DFT results

Formula	Case	Method	Remark	⁸⁹Y isotropic hyperfine coupling constant [MHz]	Axial component b of the ⁸⁹Y hyperfine tensor (where A∥ = a + 2b) [MHz]
C-type Y₂O₃	F-F pair (F_O–F_O), charge -1, spin 1/2, about C1 symmetry, nucleus: Y with 4 O at 2.19 to 2.34 Å and 1 F at 2.34 Å, with the most spin	HSE06	hardly checked against measurements for such a metal; the orbital term is left out, and may be large; the isotropic part lacks core polarization	-53.0	-2.81